Calculated properties

* zinc-blende Si₀.₅Ge₀.₅, interstitial oxygen atom neighboring an interstitial oxygen atom, an ordered alloy, charge 0, Cs symmetry, local vibrational mode: the 6th highest of 7, in a phonon gap: DFT-r2SCAN (remark: its lab check passed, but had no case like this) harmonic wavenumber shift Δν̃ of the doubly ¹⁸O-labeled defect relative to the ¹⁶O/¹⁶O defect -7.1 cm-1, change in harmonic wavenumber when one silicon-28 atom 1.61 Å from the defect's oxygen is replaced by silicon-30 -3.5 cm-1
* Pd2Si in P-62m, Fe2P-type structure, in shear on (01-10) along [0001], other stresses relaxed: DFT-PBEsol true shear stress τ at γ = 1.4% 1.53 GPa, true shear stress τ at γ = 3.5% 3.78 GPa, true shear stress τ at γ = 7% 7.35 GPa
* 2H-WS₂ (space group P63/mmc) with Tc replacing 4.17% of the W atoms (7.7×10²⁰ cm⁻³), bulk vdW solid, neutral dopant array, undoped-host lattice parameters from r2SCAN+rVV10, site point group mm2, SOC off: LAK on r2SCAN+rVV10 geometries (remark: not checked against measurements; another form is close in energy, and other methods may prefer it) calculated ⟨E⟩ − Ev of the majority-spin impurity band in the bandgap 0.62 eV, calculated energy of the in-gap impurity band bottom in the majority-spin channel with respect to the valence band edge 0.46 eV, calculated top of the majority-spin in-gap impurity band relative to the VBM 0.69 eV, fractional occupancy f of the majority-spin impurity band within the gap 100 %, in-gap IB weight on Tc (majority spin, ↑) 32 %, degree of localisation of the majority-spin in-gap impurity band on the atoms neighbouring Tc 16 %
* amorphous phase of In-Ga-Zn-O with 1:2:1 cation stoichiometry, O atom (bonded to 1 In and 2 Ga; 2.78 Å from the defect) at an O vacancy (charge +2; the missing O was bonded to 2 Ga and 1 Zn; nearest metals Zn at 2.1 Å, Ga at 2.3 Å, Ga at 2.9 Å, Ga at 3.0 Å and Zn at 3.7 Å): DFT-r2SCAN (remark: not checked against measurements; a learned potential made the glass; without the cell's charged background, about 0.2 eV higher per unit of positive charge; with the core hole its sign may differ) initial-state O 1s core-level shift (CLS) from the mean O binding energy in the defect-free film 0.17 eV, initial-state O 1s core-level binding energy shift relative to the same atom in the defect-free structure 0.03 eV
* clean (101̄0) facet of GaN, ordered monolayer of the alcohol C8H18O (R-OH → RO* + H*, R = octyl, H* on a surface anion), 4.06 molecules/nm², 2 per cell: optB88-vdW on rev-vdW-DF2 geometries (remark: this kind of calculation missed its lab check; such changes were mostly too negative) work function shift relative to the uncoated surface, from the vacuum potential step in the absence of band bending -0.32 eV
* AlH₂* on Al₃Ta(110) (Al-terminated) with 17.9 Ta per nm² pre-adsorbed, cell cross-section 1.4 nm^2: rev-vdW-DF2 (remark: an adsorbed state may be short-lived) net Bader charge of the adsorbate -0.52 e, ΔΦ_ads 0.10 eV, harmonic ν_max of the adsorbate 1241 cm-1
* the reaction Rh(C2H4)2(acac)* → Rh(CH3C(O)CHC(CH2)O)(C2H4)2* + H* on Rh(211) precovered with 7.9 O per nm², 1.78 nm² cell, acac: acetylacetonate: harmonic transition-state theory on RPBE//rev-vdW-DF2 (remark: the surface itself rearranges; may be too fast, as any rise to the separated fragments isn't counted; the reactant is unbound in this method, so this means little) base-10 logarithm of the forward reaction rate constant in s⁻¹ at 200 °C -6.5, base-10 logarithm of the forward reaction rate constant in s⁻¹ at 300 °C -3.2, base-10 logarithm of the forward reaction rate constant in s⁻¹ at 400 °C -0.9
* gaseous Ta(NtBu)(NEtMe), name: (tert-butylimido)(ethylmethylamido)tantalum: binary-encounter-Bethe (BEB) theory on G0W0 levels//ωB97X-D3(BJ) (remark: not checked against measurements) total electron ionization cross section at 50 eV 31.3 Å², total electron ionization cross section at 70 eV 32.4 Å², total electron ionization cross section at 100 eV 31.0 Å², total electron ionization cross section at 200 eV 24.2 Å², total electron ionization cross section at 500 eV 14.0 Å², total electron ionization cross section at 1000 eV 8.45 Å²
* O-site F dopant in a-InGaZnO₄ (270 K/ps quench): HSE06 (relaxed in HSE06) (remark: a learned potential made the glass; not checked against measurements; the sites that gave a value needn't be typical) standard deviation over sites of the reaction energy for filling the O vacancy from ½F₂ (charge +2 when empty, +1 when filled, Fermi level at the CBM) 0.63 eV
* amorphous In₂O₃, O atom (bonded to 3 In; 2.75 Å from the defect) at an O vacancy with one H 3.3 Å away (charge -1; as H on metal; the missing O was bonded to 3 In; the metals nearest to the vacant site are In at 1.4 Å, In at 1.9 Å, In at 2.3 Å, In at 3.1 Å and In at 3.8 Å): DFT-r2SCAN (remark: not checked against measurements; a learned potential made the glass; metals trap two of the electrons, and in HSE06 such forms are almost never as stable as charge +1; without the cell's charged background, about 0.2 eV higher per unit of positive charge; with the core hole its sign may differ) initial-state O 1s core-level shift (CLS) from the mean O binding energy in the defect-free film -0.09 eV, initial-state O 1s core-level binding energy shift relative to the same atom in the defect-free structure 0.00 eV
* gaseous Cu(acac)(SMe2), name: (acetylacetonato)(dimethyl sulfide)copper: binary-encounter-Bethe (BEB) theory on Hartree-Fock orbitals with an ωB97M-V threshold (remark: not checked against measurements; its ionization threshold is unsure) electron-impact ionization rate constant (Maxwellian EEDF, Te = 2 eV) 7.8e-16 m³/s
* adsorbate-free Ta(110), O atom (in C5H12AlO; bonded to C and Al, and to 2 Ta of the surface) of reacted AlMe2(OiPr) (split into C5H12AlO (on Ta) and H (on Ta)), adsorbed at an areal density of 0.81/nm²: PBEsol ΔSCF on r2SCAN+rVV10 geometries (remark: not checked against measurements; other products may be lower) core-level O 1s binding-energy shift (relative to O bonded to C and Al in gaseous AlMe2(OiPr), after adding the adsorbate-free surface's work function) 0.31 eV
* amorphous SiO₂ with 4.1 OH/nm², reaction O-H* + O-Fe(C5H5)* → (O)2Fe* + CpH (later ligand exchange; following O-H* + FeCp2 → O-Fe(C5H5)* + CpH; the grafted Fe is bonded to one O and one OH of the surface), periodic surface cell, 1.45 nm²: transition-state theory on RPBE//r2SCAN+rVV10 (remark: r2SCAN+rVV10 missed its lab check on barriers; a spin crossing wasn't calculated; a structure isn't fully relaxed; may be largely strain; one patch of a glass that a learned potential made; the path was followed in a higher electronic state) log10 of the rate constant in s⁻¹ at 100 °C -7.7, log10 of the rate constant in s⁻¹ at 200 °C -3.5, log10 of the rate constant in s⁻¹ at 300 °C -0.8, log10 of the rate constant in s⁻¹ at 400 °C 1.1
* hydroxylated m-HfO₂(1̄11) (terminal OH: 2.3 nm⁻², bridging OH: 2.3 nm⁻²) with 3.1 nm⁻² Br replacing OH, recoil ejection of Br from the surface, 6.028 eV Br recoil perpendicular to and away from the surface, site 0.29 Å below the outermost atom, 2 Br–Hf surface bonds, cell area 1.31 nm², 0 K, one run: r2SCAN molecular dynamics kinetic energy of Br along the surface normal at t = 14.8 fs 5.32 eV, kinetic energy of Br along the surface normal at t = 28.3 fs 4.37 eV, kinetic energy of Br along the surface normal at t = 44.8 fs 3.45 eV, kinetic energy of Br along the surface normal at t = 62.8 fs 2.74 eV, kinetic energy of Br along the surface normal at t = 83.8 fs 2.18 eV, kinetic energy of Br along the surface normal at t = 106.3 fs 1.79 eV
* a-In-Zn-O (cation ratio In:Zn = 5:1), O atom (bonded to 3 In and 1 Zn at 1.92 to 2.20 Å), melt-quench model no. 6, without defects: LAK on r2SCAN geometries (remark: such values missed their lab check; a learned potential made the glass) C_Q (e²qQ/h) of ¹⁷O 2.03 MHz
* hydroxylated α-Al₂O₃(0001) (15.3 bridging OH nm⁻²), reaction O-H* + As(NMe2)3 → O-As(NMe2)2* + HNMe2 (first ligand exchange), slab area 1.37 nm² per cell: HSE06-D3(BJ)//r2SCAN+rVV10 (remark: not checked against measurements; includes a rearrangement after desorption) energy required to desorb the gaseous product -0.99 eV
* formation of H₂SO₄ and SiF₃(OH) from SiHF₃ and S(O)₂(OH)(OOH) in aqueous solution, 1 mol dm⁻³ in pure water, undissociated forms, no explicit solvent: DLPNO-CCSD(T)/CBS//B3LYP-D4 plus ωB97M-V/SMD solvation (remark: checked against only a few measurements) Gibbs free energy of reaction at 25 °C -475.6 kJ/mol
* initially bare AlN(10-10), after adsorbing 13.0 Cl per nm², 0.93 nm² cell: HSE06//r2SCAN+rVV10 (remark: a rebuilt layer, which a real surface needn't reach) vacuum level shift relative to the unmodified surface, referenced to the electrostatic potential deep in the slab 2.54 eV
* ordered AlSb₀.₁₂₅As₀.₈₇₅ in F4̄3m, no. 216, substitutional tellurium on the antimony site, ordered phase of the alloy, optimal growth conditions for incorporation, chemical potentials of -0.92 eV (Te) and -0.52 eV (Sb) relative to their elemental references: r2SCAN with HSE06 band edges (remark: not checked against measurements) defect formation energy ΔHD,q (q = +1, EF = EV) -1.02 eV, defect formation energy ΔHD,q (q = -1, EF = EV) 2.76 eV, formation energy with the Fermi level at midgap -0.19 eV
* bare Al(111), N atom (bonded to 2 C and Si) of intact adsorbed SiMe2(NMe2)2, coverage 0.91 per nm²: RPBE ΔSCF on r2SCAN+rVV10 geometries (remark: its lab check passed, but had no case like this; the hole is probably overscreened in this small cell; a charge-transfer final state, so the main line may lie higher) N 1s BE (vs. EF, one-point calibration to experiment) 400.14 eV
* AlSb in F-43m, recoiling Al atom, bonded to 4 Sb, 144-atom cell at 0 K, kicked along [-1 -0.72 0.65], 11° from pointing at a bonded neighbour, on a line that passes 0.5 Å from the Sb atom 2.6 Å ahead, one trajectory after a recoil of 18.8 eV: HSE06 on r2SCAN geometries (remark: not checked against measurements) excess potential energy ΔE_pot over the pristine lattice at the trajectory's highest-energy snapshot 14.76 eV
* a-In-Zn-O (cation ratio In:Zn = 2:1), In atom (with a share of the trapped electrons; neighbours O at 2.08, 2.26, 2.26, 2.35 and 2.49 Å; nearest metal In at 3.02 Å; 2.81 Å from the defect) at interstitial H (charge -1; as a hydroxyl; nearest metals In at 2.6 Å, In at 2.8 Å, In at 2.8 Å, In at 2.8 Å and In at 3.2 Å): LAK ΔSCF on r2SCAN geometries (remark: not checked against measurements; a learned potential made the glass; it may ionize in a larger cell; metals trap two of the electrons, and in HSE06 such forms are almost never as stable as charge +1; includes a lasting rearrangement of the glass; without the cell's charged background, about 0.2 eV higher per unit of positive charge) EB(In 3d) − ⟨EB(In 3d, defect-free film)⟩ -0.40 eV
* zinc-blende CdTe in F-43m, interstitial H, charge -1, atom: Te with 4 Cd at 2.80 to 3.33 Å, 5.3 Å from the defect: HSE06 ΔSCF on r2SCAN geometries (remark: such values missed their lab check, which had only other elements) Te 3d BE shift vs. pristine crystal -0.49 eV
* Pca21-phase Hf₀.₅Zr₀.₅O₂ doped with 12.5% La and 6.25% Ti (cation-site basis) and containing 3.12% compensating O vacancies (O-site basis), σ = 0, Hf₁₃Zr₁₃La₄Ti₂O₆₂ SQS (one configuration), monodomain, direction 1 = longest axis, direction 3 = +P defined from the fluorite structure: DFT-HSE06 (remark: not checked against measurements) elastic stiffness C11 282 GPa, elastic stiffness C22 345 GPa, elastic stiffness C33 346 GPa, elastic stiffness C23 121 GPa, elastic stiffness C13 87 GPa, elastic stiffness C12 119 GPa
* ZB GaAs, vacant arsenic site neighboring substitutional tin on the gallium site, charge +1, spin 1/2, about Cs symmetry, nucleus: Ga with 4 As at 2.45 to 2.46 Å, 7.85 Å from the atom with the most spin: DFT-HSE06 (remark: this charge is never the stable one; the isotropic part lacks core polarization) smallest-magnitude principal value of the ⁶⁹Ga hyperfine tensor 88.5 MHz, ⁶⁹Ga principal hyperfine coupling constant (second largest in magnitude) 89.9 MHz, gallium-69 hyperfine parameter along the principal axis of strongest coupling 107 MHz
* adsorbate-free Cu(111), N atom (in H3N2; bonded to 2 H and N, and to Cu of the surface) of the adsorbed product of the step N2H4 → NHNH2* + H* (N2H4 dissociates at a bond to H), adsorbed at an areal density of 1.14/nm²: r2SCAN+rVV10 (remark: the product may have lower forms) bond distance R(N–H) 1.02 Å, bonded N–N distance 1.45 Å, N–Cu bond length to the surface 2.05 Å, height relative to the topmost heavy atom of the surface before adsorption 2.0 Å
* SiO₂-covered Si(001), O atom (bonded to 2 Si at 1.63 to 1.65 Å with an angle of 135°; 3.3 Å from the defect's centre; 0.2 Å into the amorphous SiO2 from the interface) at a Si dangling bond (backed by three Si, a centre of the Pb family) (charge 0; spin moment 1 μB; 1.0 Å into the Si from the interface) in a stack: r2SCAN ΔSCF on HSE06 geometries (remark: atoms' shifts narrowly missed their lab check; one small model of the interface; the mean of any spin-split line) O 1s core-electron binding energy shift (ΔCEBE), zeroed at the interior average of the amorphous SiO₂ film without the defect -1.03 eV
* additional boron atom in the amorphous Ru₅₀Ti₅₀ matrix, initial guess: largest voids, structure relaxed, mean across sites: DFT-r2SCAN (remark: not checked against measurements; a learned potential made the glass; an estimate, as the glass settled further at some sites) solution energy with bulk boron as the reference state -0.72 eV, solution energy at the transition state of the lowest-barrier hop (bulk B reference) 0.07 eV
* Au in Fm3̄m, no. 225, Hf substituting for Au at the (111) coherent twin boundary, vs. its position in the bulk host: r2SCAN (VASP) (remark: not checked against measurements) E_site at d = 0.0 Å from the fault center (hexagonal layer) 0.040 eV, E_seg (cubic stacking, 2.4 Å from the fault midplane) -0.008 eV, E_seg (cubic stacking, 4.8 Å from the fault midplane) -0.003 eV
* vacancy-compensated Sr-doped Hf₀.₅Zr₀.₅O₂ (monoclinic, P21/c) with 6.25% Sr on cation sites and 3.12% vacancies on O sites, polar-phase (001) in-plane lattice, ε∥ = +2%, this phase in its lowest-energy epitaxial orientation, single quasirandom Hf₁₅Zr₁₅Sr₂O₆₂ supercell: DFT-r2SCAN (remark: not checked against measurements) energy referenced to the polar Pca21 film -52.8 meV per formula unit
* HCOOH* → CHOH* + O* on Ru(0001) already carrying 2.0 × 10¹⁴ CH₂CHCHCH₂/cm², cell cross-section 1.02 nm^2: optB88-vdW//rev-vdW-DF2 (remark: not checked against measurements; an adsorbed state may be short-lived) reaction energy with each species adsorbed separately -0.30 eV
* adsorbate-free Mo(110), band of the rock of CH3 bonded to Si (mixed with the rock of CH3 bonded to Mo and Si; the lower in wavenumber of 2 such; one mode per cell) at the reacting site after the step SiHMe3 → SiMe3* + H*, supercell cross-section 1.1 nm²: r2SCAN+rVV10 (remark: such values missed their lab check in r2SCAN+rVV10; the product may have lower forms) band position (harmonic approximation) 729 cm-1, harmonic band position after H → D exchange 536 cm-1